Crystal	Symmetry	Theory	Minimum optical phonon frequency ω_min at the Γ point (imaginary modes negative) [1/cm]
NbZr2TiN2	Amm2, orthorhombic	PET-OMat-S (machine-learned potential)	-79.85